Computed values

We ran DFT-PBEsol on C diffusion along the Σ = 9 (114)[11̄0] symmetric tilt boundary in body-centered cubic Mo (remark: the same calculation in r2SCAN missed its lab check) and found that its segregation energy from the energetically most favorable site in bulk molybdenum (negative if exothermic) is -2.77 eV.